Simulation summary

HfO₂ (amorphous, 6.7 surface OH per nm²), F atom (bonded to C; one of 2 alike) of intact adsorbed CHF3, adsorbed at an areal density of 0.84/nm²
functional: r2SCAN+rVV10
remark: one small patch, and a learned potential made the glass
length of the F–C bond: 1.34 Å
perpendicular height above the outermost heavy atom of the adsorbate-free substrate: 0.2 Å

H-terminated Si(100)-(2×1) (one H per dimer atom), F atom (in C2HF3O2; bonded to C; one of 3 alike) of reacted CF3COOH (inserted into a surface Si-Si bond), adsorbed at an areal density of 0.85/nm²
functional: r2SCAN+rVV10
remark: other products may be lower
length of the F–C bond: 1.35 Å
perpendicular height above the outermost heavy atom of the adsorbate-free substrate: 3.8 Å

clean Ru(0001), F atom (bonded to C, and to Ru of the surface) of intact adsorbed CH3F, adsorbed at an areal density of 0.99/nm²
functional: r2SCAN+rVV10
length of the F–C bond: 1.42 Å
F(adsorbate)-Ru(surface) bond distance: 2.39 Å
perpendicular height above the outermost heavy atom of the adsorbate-free substrate: 2.4 Å

dehydrated a-SiO₂ (strained, exposed Si sites, 1.4 free OH nm⁻²), F atom (in C5HF6O2; bonded to C; one of 6 alike) of reacted hexafluoroacetylacetone (enol) (split into C5HF6O2 (on Si) and H (on O)), adsorbed at an areal density of 0.69/nm²
functional: r2SCAN+rVV10
remark: one small patch, and a learned potential made the glass; the surface is metastable, as it has a lower form; other products may be lower
length of the F–C bond: 1.34 Å
perpendicular height above the outermost heavy atom of the adsorbate-free substrate: 2.1 Å

Al₂O₃ (amorphous, 7.2 surface OH per nm²), F atom (in C2F3O2; bonded to C; one of 3 alike) of reacted CF3COOH (split into C2F3O2 (on Al) and H (on O)), adsorbed at an areal density of 0.90/nm²
functional: r2SCAN+rVV10
remark: one small patch, and a learned potential made the glass; the surface is metastable, as it has a lower form; other products may be lower
length of the F–C bond: 1.34 Å
perpendicular height above the outermost heavy atom of the adsorbate-free substrate: 2.5 Å

TiSi₂(001) (Strukturbericht C54, clean surface), F atom (bonded to C; one of 2 alike) of intact adsorbed CHF3, adsorbed at an areal density of 0.64/nm²
functional: r2SCAN+rVV10
remark: the thin slab distorts; the surface is metastable, as it has a lower form
length of the F–C bond: 1.32 Å
perpendicular height above the outermost heavy atom of the adsorbate-free substrate: 4.1 Å

amorphous InGaZnO4 with 6.9 OH per nm², F atom (in C5HF6O2; bonded to C; one of 6 alike) of reacted hexafluoroacetylacetone (enol) (split into C5HF6O2 (on Ga) and H (on O)), coverage 0.86 per nm²
functional: r2SCAN+rVV10
remark: one small patch, and a learned potential made the glass; the surface is metastable, as it has a lower form; other products may be lower
length of the F–C bond: 1.34 Å
perpendicular height above the outermost heavy atom of the adsorbate-free substrate: 3.6 Å

4H-silicon carbide (P6₃mc), pair made of a vanadium-on-silicon substitution and interstitial fluorine, 4H, q = +2, Cs symmetry
functional: RPBE at r2SCAN's lattice
fluorine–carbon bond distance in the defect center: 1.467 Å

a-Si₃N₄ with 4.3 NH₂ sites and 4.3 NH sites per nm² of surface, F atom (in C2F3O2; bonded to C; one of 3 alike) of reacted CF3COOH (split into C2F3O2 (on Si) and H (on N)), adsorbed at an areal density of 0.86/nm²
functional: r2SCAN+rVV10
remark: one small patch, and a learned potential made the glass; the surface is metastable, as it has a lower form; other products may be lower
length of the F–C bond: 1.34 Å
perpendicular height above the outermost heavy atom of the adsorbate-free substrate: 2.6 Å